Computed values

Q: What does rev-vdW-DF2 on r2SCAN+rVV10 geometries give for the reaction Si-C + H2S → Si-SH + H-C of one molecule with one Si-C bond in amorphous SiOCN (hydrogen content 11 at.%, cell composition Si40O40N18C10H14) (attacked site SiO_2N_1C_1, representative 1.88 Å bond, leaving C bound to 4 Si at 105°, 111° and 122° to it) (remark: barely checked against measurements; the glass is a bond-switching model; probably about 0.2 eV too low, to judge by coupled cluster on molecules)?
A: The transition-state energy (relative to the free gas and the empty glass) is 2.42 eV and the activation barrier (from the molecule's lowest state beside the bond) is 2.79 eV.

Task: estimate the RPBE//r2SCAN+rVV10 result for the etch step (*Si)2(*SiCl)Si• + Cl2(g) → (*Si)2(*SiCl)SiCl + Cl(g) (the dangling bond taking Cl from Cl2) on (2×1)-reconstructed Si(100) surface with each dimer atom capped by a single Cl (periodic slab with a lateral area of 1.18 nm²) (remark: r2SCAN+rVV10 missed its lab check on barriers; a higher saddle may lie on the way; semilocal DFT tends to lower or remove radicals' barriers; without the halogen atom's spin-orbit coupling).
Answer: transition-state energy (relative to the separated reactants) 0.51 eV